Calculated properties

We ran rSCAN on MnPt2Ga [Fm-3m] (remark: doubtful: it includes the strain energy of another functional's geometry) and found that its E_form is -0.6 eV atom⁻¹. When Cr2Co [Fd-3m] is calculated with LAK (remark: doubtful: it includes the strain energy of another functional's geometry), the E_form is 0.9 eV atom⁻¹. When orthorhombic VSTe [I212121] is calculated with PBEsol, the E_form is -0.2 eV atom⁻¹. We ran PET-OMAD-S (machine-learned potential) on tetragonal Mg2LaSi2 [P4/mmm] and found that its E_form is -0.5 eV atom⁻¹. We ran LDA on trigonal Bi4As2Se3 [P-3m1] (remark: doubtful: it includes the strain energy of another functional's geometry) and found that its E_form is -0.2 eV atom⁻¹. When orthorhombic NiPtGe4 [P21212] is calculated with r2SCAN, the E_form is -0.2 eV atom⁻¹. We ran r²SCAN+D3(BJ)-ATM on tetragonal Sr5Pd [P4/mmm] and found that its E_form is -0.2 eV atom⁻¹. We ran PBEsol on cubic Zr4N [Pm-3m] and found that its E_form is -0.8 eV atom⁻¹. We ran r2SCAN on tetragonal Zr2PdCu [P4/mmm] and found that its E_form is -0.4 eV atom⁻¹. We ran r2SCAN on RbTlP [C2/m] and found that its E_form is -0.3 eV atom⁻¹. We ran MACE-MPA-0 (machine-learned potential) on cubic LiNbRhGa [F-43m] and found that its E_form is -0.5 eV atom⁻¹. When monoclinic Y3Cu4Al2 [C2/m] is calculated with LDA, the E_form is -0.4 eV atom⁻¹.